r²SCAN predicts that AuPdCo2Ge4 in Pm (remark: doubtful: it includes the strain energy of another functional's geometry) has an E$_{form}$ of -0.05 eV per atom.
PET-MAD-S 1.6 (machine-learned potential) predicts that GaBaCuF$_{6}$ in P312 has an E$_{form}$ of -2.95 eV per atom.
LDA gives Ca2SeTe in R3m an E$_{form}$ of -1.60 eV per atom.
r²SCAN gives Al12P6As3BiSb2 in P1 (remark: doubtful: it includes the strain energy of another functional's geometry) an E$_{form}$ of -0.50 eV per atom.
r²SCAN predicts that Pt4GeSi in P-6m2 (remark: doubtful: it includes the strain energy of another functional's geometry) has an E$_{form}$ of -0.31 eV per atom.
PBE gives CuCs$_{2}$AsCl$_{6}$ in Fm$\bar{3}$m an E$_{form}$ of -1.19 eV per atom.
MACE-MPA-0 (machine-learned potential) gives InGaPAs in Pmm2 an E$_{form}$ of -0.29 eV per atom.
PBE predicts that B1-MoN in Fm-3m has an E$_{form}$ of -0.04 eV per atom. When MoN (phase not stated) is measured, the formation enthalpy is -70 kJ/mol, or -0.363 eV/atom.
PBEsol gives CdLa$_{2}$Ba$_{2}$O$_{6}$ in I4/mmm an E$_{form}$ of -2.46 eV per atom.
rVV10 gives W7Ru in P-4m2 an E$_{form}$ of 0.15 eV per atom.
AM05 gives SnPb$_{6}$AlZr$_{10}$ in P$\bar{3}$1m (remark: doubtful: it includes the strain energy of another functional's geometry) an E$_{form}$ of -0.41 eV per atom.
SevenNet-0 (machine-learned potential) gives AlGaScInS$_{6}$ in R3 an E$_{form}$ of -0.96 eV per atom.
r²SCAN gives GaBC in P$\bar{6}$m2 an E$_{form}$ of 0.27 eV per atom.
MACE-MPA-0 (machine-learned potential) predicts that Co$_{3}$ScB$_{2}$ in P6/mmm has an E$_{form}$ of -0.55 eV per atom.
PBEsol gives B2 FeCo an E$_{form}$ of -0.03 eV per atom.
LDA gives LaScNb2O8 in C2 an E$_{form}$ of -3.40 eV per atom.
PET-OMAD-S (machine-learned potential) predicts that SnPbPt$_{10}$Si$_{2}$ in Pmmm has an E$_{form}$ of -0.47 eV per atom.
PET-MAD-S 1.6 (machine-learned potential) gives CdBaF$_{4}$ in P4/mmm an E$_{form}$ of -3.29 eV per atom.
PET-OMAD-S (machine-learned potential) predicts that Zr$_{2}$NS in P4/mmm has an E$_{form}$ of -1.48 eV per atom.
LDA predicts that η2-AlCu in C2/m (started as P-1) has an E$_{form}$ of -0.25 eV per atom. Experiment gives AlCu (C2/m) a formation enthalpy of -39.9 kJ/mol (η2).
PBE predicts that an atomically thin sheet of WTaTe$_{4}$ has an E$_{form}$ of -0.19 eV per atom.
PET-OMat-S (machine-learned potential) predicts that CuCo in Pmmn has an E$_{form}$ of 0.11 eV per atom.
LAK predicts that InSc$_{4}$YN$_{6}$ in C2/m (remark: doubtful: it includes the strain energy of another functional's geometry) has an E$_{form}$ of -1.67 eV per atom.
PET-OMat-S (machine-learned potential) gives Bi$_{2}$Y in Cmcm an E$_{form}$ of -0.51 eV per atom.
AM05 predicts that SnGePb in Imm2 (remark: doubtful: it includes the strain energy of another functional's geometry) has an E$_{form}$ of 0.18 eV per atom.
LDA gives HfPbO$_{3}$ in P4mm an E$_{form}$ of -2.95 eV per atom.
revPBE+D3(BJ) predicts that ordered Cd$_{0.25}$Zn$_{0.75}$O in Pm (remark: doubtful: it includes the strain energy of another functional's geometry) has an E$_{form}$ of -1.21 eV per atom.
r²SCAN predicts that Mg4Se3Te in P3m1 has an E$_{form}$ of -1.35 eV per atom.
PW91 gives HfSn2SiO8 in P2/m (remark: doubtful: it includes the strain energy of another functional's geometry) an E$_{form}$ of -2.27 eV per atom.
PBE+D3(BJ) gives ReWS$_{2}$Te$_{2}$ in P$\bar{6}$m2 an E$_{form}$ of -0.33 eV per atom.
SCAN gives Pb3Ti2SnO9 in Cm (remark: doubtful: it includes the strain energy of another functional's geometry) an E$_{form}$ of -2.23 eV per atom.
SevenNet-l3i5+D3(BJ) (machine-learned potential) predicts that NbNO in C2/m has an E$_{form}$ of -1.61 eV per atom.